monoclinic AgInSn2 in C2/m by DFT (PBE) -> atomic volume 25 Å³ per atom